DFT results

With DFT (LDA), we obtain for Ag1 Au2 Ca1 In3 Y2 (Imm2) a density of states N(E) averaged over approximately EF ± 0.4 eV of 0.463 states/eV per atom.